With r²SCAN+rVV10, we obtain for Cd2Ge2As3P in C2 (at 300 K) a lattice thermal conductivity within one 100 nm grain (a) of 2.7 W/(m K), a lattice thermal conductivity within one 100 nm grain (b) of 3.1 W/(m K) and a lattice thermal conductivity within one 100 nm grain (c) of 3.0 W/(m K).
With r²SCAN, we obtain for triclinic AuCe2P2O in P-1 (at 600 K) a lattice thermal conductivity within one 100 nm grain (a) of 1.7 W/(m K), a lattice thermal conductivity within one 100 nm grain (b) of 0.94 W/(m K) and a lattice thermal conductivity within one 100 nm grain (c) of 0.79 W/(m K).